Simulation summary

Sr2PdCd (P4/mmm) was studied in DFT (PBEsol), where its lowest optical phonon at the zone centre (negative if imaginary) equals 62.61 cm⁻¹. Within DFT (PBEsol), uranium rhodium carbide (U2RhC2) (I4/mmm) is found to have a formation energy of -0.26 eV/atom. Within r2SCAN+D3(BJ), gallium aluminum arsenide (GaAl2As3) (P3m1) (+1.2% biaxial strain in the (0001) plane) is found to have an electron effective mass of 0.11 m_e. Within r2SCAN+D3(BJ), C8H4Cl2N2 (C2/c) (at 4 GPa) is found to have an electron effective mass of 2.58 m_e.